DFT results

When Am2 Ge2 O7 (Fd-3m) (calculated at 600 K) is calculated with r²SCAN, the median free path (heat carriers) is 28 nm, the median speed (heat carriers) is 2.6 km/s and the median lifetime (heat carriers) is 8.9 ps.
When beta-YF3-type SmF3 is calculated with r²SCAN, the rms displacement along one axis at 298 K (Sm) is 0.064 Å and the rms displacement along one axis at 298 K (F) is 0.093 Å.
We ran r²SCAN+rVV10 on Ba1 Cu1 La1 Se1 Te2 (Cmcm) and found that its vibrational free energy (50 K) is 17 meV/atom, its vibrational free energy (100 K) is 10 meV/atom, its vibrational free energy (200 K) is -20 meV/atom, its vibrational free energy (298 K) is -61 meV/atom, its vibrational free energy (600 K) is -233 meV/atom and its vibrational free energy (1000 K) is -521 meV/atom.
We ran r²SCAN on Mg1 O6 Ta2 (P321) (calculated at 300 K) and found that its median free path (heat carriers) is 77 nm, its median speed (heat carriers) is 3.2 km/s and its median lifetime (heat carriers) is 20 ps.
We ran r²SCAN on Hf(P2S6)2 (I41/a) and found that its mean on site force constant (Hf) is 173 N/m, its mean on site force constant (P) is 368 N/m and its mean on site force constant (S) is 165 N/m.
When Ba1 Ga2 Mg2 N4 (Cm) is calculated with r²SCAN (remark: signs depend on the cell's orientation), the piezoelectric strain coefficient (d31) is 0.6 pC/N, the piezoelectric strain coefficient (d32) is -2.2 pC/N, the piezoelectric strain coefficient (d33) is 1.7 pC/N and the piezoelectric strain coefficient (d35) is 0.2 pC/N.
When electrons in Sr5Ge3 (I4/mcm) is calculated with r²SCAN + spin-orbit coupling (remark: The undoped crystal's own electrons and holes change the coefficient by 10 μV/K or more up to 10²⁰ per cm³ at 300 K, up to 10²¹ at 600 K and up to 10²¹ at 900 K, and the second set's often at heavier doping and lower temperature too. Those values, of which some even have their sign reversed, hang on the overlap, and on giving electrons and holes the same relaxation time. r2SCAN can close a real gap. HSE06 gives these bands no gap), the Seebeck coefficient at 300 K (doping 1e+18 per cm³) is 17 μV/K, the Seebeck coefficient at 300 K (doping 1e+19 per cm³) is 17 μV/K, the Seebeck coefficient at 300 K (doping 1e+20 per cm³) is 14 μV/K and the Seebeck coefficient at 300 K (doping 1e+21 per cm³) is -28 μV/K.
We ran r²SCAN on In2 Pd1 Sr1 (Cmcm) and found that its rms displacement along one axis at 0 K (Sr) is 0.046 Å, its rms displacement along one axis at 0 K (Pd) is 0.042 Å and its rms displacement along one axis at 0 K (In) is 0.042 Å.
When CH5ClNO3PZn (P2_1/c) is calculated with r²SCAN+rVV10 (remark: without LO-TO splitting), the highest zone-center phonon frequency is 3386 cm⁻¹.
We ran r²SCAN+rVV10 and r²SCAN on InGaTeSe (P3m1) and found that its elastic constant (C11) is 69.6 GPa, its elastic constant (C12) is 18.5 GPa, its elastic constant (C13) is 13.8 GPa, its elastic constant (C33) is 27.2 GPa, its elastic constant (C44) is 10.0 GPa and its elastic constant (C14) is 5.7 GPa.
We ran r²SCAN+rVV10 on Fe1 Mn1 S2 (P-4m2) (calculated at 300 K) and found that its lattice thermal conductivity within one 100 nm grain (a) is 8.9 W/(m K), its lattice thermal conductivity within one 100 nm grain (b) is 8.9 W/(m K) and its lattice thermal conductivity within one 100 nm grain (c) is 1.5 W/(m K).
We ran r²SCAN on As1 Be1 P1 Si1 (I2_12_12_1) (remark: signs depend on the cell's orientation) and found that its piezoelectric stress coefficient (e14) is -0.18 C/m², its piezoelectric stress coefficient (e25) is -0.18 C/m² and its piezoelectric stress coefficient (e36) is -0.16 C/m².
When Cr1 In3 Mg2 S8 (R-3m) is calculated with HSE, the electronic permittivity is 5.75, the refractive index is 2.40, the birefringence is 0.074, the reflectance below the gap is 0.169 and the electronic polarisability is 44.2 Å³ per formula unit.
We ran r²SCAN on monoclinic Nb12WO33 and found that its nearest neighbours (W–O) is 1.77 Å and its nearest neighbours (Nb–O) is 1.78 Å.
We ran r²SCAN+rVV10 on As2 Cs2 Rb2 Zn1 (R-3m) and found that its mean phonon frequency (Cs) is 52 cm-1, its mean phonon frequency (Rb) is 61 cm-1, its mean phonon frequency (Zn) is 143 cm-1 and its mean phonon frequency (As) is 112 cm-1.
We ran r²SCAN+rVV10 on Na1 Nd1 Se2 (R-3m) and found that its formation energy is -1.96 eV per atom.